Calculations on ZrTiCoIn (P4mm) with DFT-LDA yield a volume of 16.5 Å³ per atom. With PET-MAD-S 1.6 (machine-learned potential), we obtain for orthorhombic In3S4 (Cmmm, #65) (-2% uniaxial strain parallel to [010]) an energy relative to the unstrained cell of 3.196 meV/atom and a uniaxial stress, positive in tension of -2.312 GPa. With r2SCAN+rVV10, we obtain for β-SnSe ((001)-plane biaxial strain: -1.5%) an energy relative to the unstrained cell of 2.671 meV/atom and a mean in-plane stress, positive in tension of -1.112 GPa. With r²SCAN, we obtain for orthorhombic WMo3VC5 (Amm2, #38) a volume of 10.2 Å³ per atom.